DFT results

Calculations on BaNb2O6 in C2/m with HISS+SOC yield a bulk modulus B_0 of 96 GPa.
Calculations on Sn2SiGe2 in R3m with PET-OMat-S (machine-learned potential) yield a bulk modulus B_0 of 48 GPa.